DFT results

## Y<sub>3</sub>Se<sub>2</sub> (R-3c)
HSEsol results
calculated band gap: 0.00 eV

## CaNiO3 (R-3c)
HSE06 results
calculated band gap: 0.42 eV

## Cd<sub>4</sub>ZnSe<sub>2</sub>S<sub>2</sub>Te (C2)
SCAN0 results
calculated band gap: 2.13 eV

## SnZnTe<sub>2</sub> (P6<sub>3</sub>mc)
HISS results
calculated band gap: 0.65 eV

## CuAg<sub>3</sub>Cd<sub>2</sub>I<sub>8</sub> (C2)
HLE16 results
calculated band gap: 3.00 eV

## Y<sub>2</sub>CF<sub>2</sub> (P-3m1), (11-20) facet, film thickness 9.1 Å
HSE06 results
calculated band gap: 1.57 eV

## YO2 (C2/m), (010) surface, 9.3 Å film
HISS results
calculated band gap: 4.50 eV

## K2NaScF6, (100) film, about 12 Å thick, with H for the outermost F
r²SCAN results
calculated band gap: 3.34 eV

## MgTi<sub>3</sub>O<sub>6</sub>, (11-20) thin film, thickness ≈ 8 Å, indices referred to the ordered cell
HISS results
calculated band gap: 0.97 eV

## RhPt<sub>3</sub>Sb<sub>8</sub> (R-3)
r²SCAN results
calculated band gap: 0.00 eV

## K<sub>2</sub>SCl<sub>4</sub>Br<sub>2</sub> (I4/m), (101) facet, film thickness 17.0 Å
HSE06 results
calculated band gap: 2.68 eV

## Y<sub>3</sub>Pd<sub>2</sub>Zn (P-3m1), (10-10) facet, film thickness 8.5 Å
HISS results
calculated band gap: 0.00 eV